Computed values

Q: What does DFT-HSE06 give for Zn_In–V_In in bixbyite indium oxide (Ia-3) (In sites: CN = 6 to O, d_avg = 2.18 Å, and CN = 6 to O, d_avg = 2.19 Å, M = 4 μB (q = +2), 3 μB (q = +1)) (remark: the same atoms are lower as another defect; the spin is unsure)?
A: The configuration coordinate displacement ΔQ for the +2/+1 transition is 2.95 amu^½ Å and the maximum ionic displacement between the +2 and +1 charge states is 0.16 Å.

Task: estimate the DFT-r2SCAN result for an O atom (bonded to 3 In and 1 Ga; 2.60 Å from the defect) at an O vacancy holding one H (charge -1; as H on metal; the missing O was bonded to 4 In; nearest metals In at 2.0 Å, In at 2.3 Å, In at 2.3 Å, In at 2.3 Å and In at 3.6 Å) in a-InGaO (In:Ga = 3:1) (remark: such values missed their lab check; a learned potential made the glass; it may ionize in a larger cell; metals trap two of the electrons, and in HSE06 such forms are almost never as stable as charge +1).
Answer: ¹⁷O quadrupole coupling constant (C_Q) 2.03 MHz and η (EFG) 0.88

Task: estimate the DD-PBE0 result for the O-site Cl dopant in a-InGaZnO4 (O site with bonds of 1.97 Å to Zn, 2.01 Å to Ga, and 2.11 and 2.54 Å to In before substitution) (remark: a learned potential made the glass; not checked against measurements; one site in one model).
Answer: Fermi level, counted upwards from the conduction band minimum, at which the ion takes two electrons and parts into a neutral O vacancy and a distant ion (charge +1) -0.23 eV

Task: estimate the DFT-r2SCAN result for the 19 O atoms (those within 4 Å of the defect) at an O vacancy with one H 3.3 Å away (charge -1; as H on metal; the missing O was bonded to 3 In and 1 Zn; the metals nearest to the vacant site are In at 1.8 Å, In at 1.9 Å, In at 2.0 Å, In at 3.4 Å and In at 3.5 Å) in a-InZnO (In:Zn = 2:1) (remark: not checked against measurements; a learned potential made the glass; metals trap two of the electrons, and in HSE06 such forms are almost never as stable as charge +1; without the cell's charged background, about 0.2 eV higher per unit of positive charge).
Answer: initial-state contribution to the mean oxygen 1s binding-energy shift from the same atoms in the absence of the defect 0.03 eV

Q: What does r²SCAN ΔSCF on r²SCAN+rVV10 geometries give for a surface Mg atom (bonded to 5 O, and to O of the adsorbate; 0.1 Å above the adsorbate-free surface's top heavy atom; one of 4 alike) beside intact adsorbed Si(OEt)4 on clean MgO(100) surface (at a coverage of 0.71/nm²) (remark: its lab check passed, but had no case like this; its calibration, in a metal, may not carry over)?
A: The Mg 2p3/2 binding energy (referenced to the vacuum level of the adsorbate-free surface, calibrated to one measured line) is 53.75 eV.

Q: What does DFT-PBEsol give for substitutional N (N_Si) in the off-centre configuration in Ru2Si (Pnma) (remark: not checked against measurements)?
A: The formation energy above that of the most favorable N site, at the Ru-rich extreme where the formation energy of a native defect falls to zero is 0.20 eV, the formation energy above that of the most favorable N site, at the Si-rich extreme where the formation energy of a native defect falls to zero is 1.55 eV and the relative formation energy of N (most stable site = 0) at chemical potentials midway between the two limits is 0.87 eV.

Q: What does ωB97M-V/SMD//B3LYP-D4 with no outer waters give for the aqueous [Mn(C2H8N2)(OH)(H2O)2]⁺ ion (distorted trigonal bipyramidal, sextet, ligand bound by 2 amine N; ligand, in any protonation state: ethylenediamine)?
A: The lowest Mn–N_amine Wiberg bond index is 0.19, the largest Mn–N(amine) Wiberg bond index of the ligand is 0.20, the Mn-OH bond order (Wiberg) is 0.36, the minimum manganese–water Wiberg bond index is 0.13 and the highest Wiberg bond index (WBI) between Mn and a coordinated water molecule is 0.14.

Q: What does DFT-HSE06 give for P_Si–P_Si in hafnon (hafnium silicate) (charge -1, spin 1/2, about C1 symmetry, nucleus: Hf with 8 O at 2.11 to 2.34 Å, 3.78 Å from the atom with the most spin) (remark: this charge is never the stable one; the isotropic part lacks core polarization)?
A: The smallest-magnitude principal value of the ¹⁷⁷Hf hyperfine tensor is 12.3 MHz, the ¹⁷⁷Hf principal hyperfine coupling constant (middle by magnitude) is 12.4 MHz and the principal component of A(¹⁷⁷Hf) with the largest absolute value is 15.8 MHz.

Task: estimate the r²SCAN on r²SCAN+rVV10 geometries result for a surface N atom (bonded to 2 H, and to O of the adsorbate; donating an H bond to O; 2.0 Å above the adsorbate-free surface's top heavy atom) beside reacted O3 (split into HO2 (with H from the slab, on Hf) and H2NO (with NH2 from the slab, with no bond to the surface)) on aminated monoclinic HfO2(001) with 3.8 × 10¹⁴ cm⁻² bridging NH2 and 3.8 × 10¹⁴ cm⁻² bridging OH (at a coverage of 0.95/nm²) (remark: the surface is metastable, as it has a lower form; other products may be lower).
Answer: ground-state QTAIM charge of N -0.19 e

Q: What does DFT-r2SCAN give for an isolated 1.11 nm thick (001) slab of nickel monosilicide (Pnma) (16 atomic planes, both sides ending in Si 0.59 Å above the adjacent Ni plane as cut, ordered Cl overlayer adsorbed on the upper side at 5.9 atoms nm⁻², current in the [100] direction at 300 K) (remark: not checked against measurements)?
A: The Sharvin conductance per unit width with E_F shifted by -0.2 eV is 5.50 G₀/nm, the Sharvin conductance per unit width with E_F shifted by -0.1 eV is 5.93 G₀/nm, the Sharvin conductance per unit width with E_F shifted by +0.1 eV is 6.77 G₀/nm and the Sharvin conductance per unit width with E_F shifted by +0.2 eV is 7.02 G₀/nm.

Task: estimate the BEEF-vdW on rescaled rev-vdW-DF2 geometries result for Br in place of one Ni atom 3.4 Å below the ferromagnetic Ni(100) surface (remark: the same calculation in rev-vdW-DF2 missed its lab check on pure metals).
Answer: formation energy of substitutional Br on the Ni site, with μ_Br from gas-phase HBr − ½ H2 and μ_Ni from ferromagnetic bulk Ni 2.81 eV and segregation energy E_seg with respect to the same type of site at a depth of 5.2 Å (negative if this site is favoured) 0.01 eV

Task: estimate the r²SCAN on r²SCAN+rVV10 geometries result for a C atom (bonded to H, 2 C and Hf, and to Ti of the surface) of intact adsorbed HfCp(NMe2)3 on clean C54-TiSi2(001) slab (at a coverage of 0.64/nm²) (remark: the thin slab distorts; the surface is metastable, as it has a lower form; partly dissociated, with a bond stretched by over 18%; at best metastable, as a reacted form is lower).
Answer: ground-state QTAIM charge of C -0.37 e, QTAIM charge of C in the presence of the core hole, including the hole's charge -1.24 e and increase in the adsorbate's Bader electron population with the core hole (an overestimate of the charge transfer) 0.81

Q: What does DFT-r2SCAN give for a Si dangling bond (backed by three Si) near the interface of HfO2 on Si(001) (0.7 Å into the Si from interface 2, the lower (001) face of Si against HfO2, total charge 0, reaction: Si-H + H2O → Si-OH + H2) (remark: one path at one site in one model; an end point may not be fully relaxed; more than one step, with one saddle converged; not checked against measurements)?
A: The transition-state energy relative to the isolated neutral passivated site and gas-phase H2O is 0.02 eV.

Task: estimate the DFT-r2SCAN result for a Ga atom (bonded to 4 O; to 5 O without the defect; 1.65 Å from the defect) at an O vacancy (charge 0; the missing O was bonded to 3 Ga; nearest metals Ga at 1.6 Å, Ga at 1.7 Å, Ga at 2.1 Å, Zn at 2.8 Å and Ga at 3.0 Å) in amorphous Ga-Zn oxide (Ga:Zn = 5:1) (remark: not checked against measurements; a learned potential made the glass; with the core hole its sign may differ).
Answer: Ga 1s binding energy shift without final-state effects, relative to the Ga average in the defect-free film 0.00 eV and initial-state Ga 1s core-level binding energy shift relative to the same atom in the defect-free structure 0.25 eV

Q: What does DFT-r2SCAN give for an O atom (bonded to 1 In, 1 Ga and 1 Zn; 2.95 Å from the defect) at an O vacancy holding one H (charge -1; as H on metal; the missing O was bonded to 2 In, 1 Ga and 1 Zn; nearest metals In at 2.0 Å, In at 2.2 Å, Zn at 2.5 Å, Ga at 3.0 Å and Zn at 3.1 Å) in In-Ga-Zn oxide (amorphous, 2:1:3 metal atomic ratio) (remark: not checked against measurements; a learned potential made the glass; metals trap two of the electrons, and in HSE06 such forms are almost never as stable as charge +1; without the cell's charged background, about 0.2 eV higher per unit of positive charge; with the core hole its sign may differ)?
A: The O 1s binding energy shift without final-state effects, relative to the O average in the defect-free film is -0.28 eV and the initial-state O 1s core-level binding energy shift relative to the same atom in the defect-free structure is -0.14 eV.

Task: estimate the PBEsol on rescaled r²SCAN geometries result for one additional N atom incorporated in an amorphous W64B20N16 matrix (mean across simulation boxes, uncorrected for zero-point motion) (remark: not checked against measurements; a site's energy may be too low, if the glass itself settled; a most stable site has a host atom moved to another place, and a lower one may have been missed; a cell of the glass isn't fully settled; the settled glass's own saddles weren't calculated, which makes the barrier unsure; exchange with the host's own atoms wasn't searched, and may be easier; for H in metallic glasses such barriers are mostly above the measured ones; a learned potential made the glass).
Answer: diffusion barrier 2.46 eV

Q: What does r²SCAN+rVV10 give for a surface Si atom (bonded to 4 N; 0.6 Å below the adsorbate-free surface's top heavy atom; one of 3 alike) beside intact adsorbed EtOH on bare β-Si3N4(10-10) (coverage 0.76 per nm²) (remark: a bond of the surface opens)?
A: The shortest Si–N bond length is 1.68 Å and the longest Si-N bond distance is 2.09 Å.

Task: estimate the DFT-HSE06 result for Os_Al in 2H-aluminum nitride (charge 0, spin 1/2, about Cs symmetry, nucleus: Al with 4 N at 1.85 to 1.89 Å, 3.26 Å from the atom with the most spin, mean of 2 alike) (remark: the isotropic part lacks core polarization).
Answer: smallest-magnitude principal value of the ²⁷Al hyperfine tensor 28.9 MHz, principal ²⁷Al hyperfine coupling of second-largest magnitude 29.4 MHz and largest-magnitude principal value of the ²⁷Al hyperfine tensor 35.6 MHz

Task: estimate the PBEsol ΔSCF on r²SCAN+rVV10 geometries result for an O atom (bonded to C and Ge, and to Cu of the surface; O-C 1.43 Å, O-Ge 1.87 Å, O-surface Cu 2.04 Å) of intact adsorbed Ge(OMe)4 on bare Cu(111) (coverage 1.14 per nm²) (remark: its lab check passed, but had no case like this; at best metastable, as a reacted form is lower).
Answer: BE(O 1s) relative to the Fermi edge with single-line experimental calibration 531.22 eV

Task: estimate the r²SCAN+rVV10 result for monoclinic (P21/c) HfO2 with S on 1.56% of the anion sites (stress-free, Hf32O63S cell).
Answer: effective CN of Hf 6.7, d_mean(Hf), bond length 2.132 Å, effective CN of O 3.4, d_mean(O), bond length 2.130 Å, effective CN of S 3.2 and d_mean(S), bond length 2.445 Å

Q: What does DFT-HSE06 give for a regular O atom near the interface of SiO2 on Si0.75Ge0.25(001) strained to Si (0.3 Å into the Si0.75Ge0.25 from interface 1, total charge +1, reaction: H in a bond of the channel → H on the interface's O) (remark: one path at one site in one model; more than one step, with one saddle converged; not checked against measurements)?
A: The ΔE‡ (forward) is 1.70 eV and the reverse barrier is 1.53 eV.

Q: What does DFT-PBEsol give for disorder due to antisite defects in titanium monosilicide (Pnma) (S = 0.75, where S = 1 is full order and S = 0 a random alloy, magnetic moments started ferromagnetic) (remark: the lattice partly rebuilt itself on relaxing; a cell changed shape, which a film might not allow; relaxed without spin)?
A: The crystallographic density D_x is 4.22 g/cc and the (V − V_perfect)/V_perfect at equal number of lattice sites (uncertainty ≥ 0.5 pp) is 3.0 %.

Q: What does DFT-HSE06 give for Se_O in monoclinic gallium oxide (on O bonded to 4 Ga at 2.01 Å on average, magnetization 0 μB per cell at charge +6 and 1 μB per cell at charge +5) (remark: it has rearranged away from the named sites; one charge is never the lowest (negative U); an unsure charge correction)?
A: The configuration coordinate displacement ΔQ for the +6/+5 transition is 3.75 amu^½ Å and the maximum ionic displacement between the +6 and +5 charge states is 0.29 Å.

Q: What does PBEsol ΔSCF on r²SCAN+rVV10 geometries give for an F atom (bonded to C, and to W of the surface; one of 3 alike) of intact adsorbed hexafluorobutadiene on bare W(110) slab (at a coverage of 0.88/nm²) (remark: its lab check passed, but had no case like this; at best metastable, as a reacted form is lower)?
A: The BE(F 1s) relative to the Fermi edge with single-line experimental calibration is 685.58 eV.